orthorhombic VW4Sn intermetallic (space group No. 38)
functional: DFT-LDA
remark: doubtful: it includes the strain energy of another functional's geometry
energy relative to the composition-weighted average of V5Sn and W5Sn in their Cmmm forms: 22.30 meV/atom